DFT results

SiCl4 adsorbed on Mo(321) was studied in rev-vdW-DF2 (remark: some starts fell apart, so it may be short-lived), where its shortest bond from adsorbate Cl to surface Mo equals 2.61 Å and its longest Cl-Si bond length within the adsorbate equals 2.12 Å.